Simulation summary

Ga4Al3InAs4Sb4 (Cm) was studied in vdW-DF-C09 (remark: doubtful: it includes the strain energy of another functional's geometry), where its mixing energy relative to GaAlAsSb and GaInAsSb in the P2/m structure equals 0.946 meV/atom.

Within DFT (r2SCAN), ordered Ga0.5Al0.25In0.25As0.5Sb0.5 (No. 12) is found to have a mixing energy relative to GaAlAsSb and GaInAsSb in the P2/m structure of -3.254 meV/atom.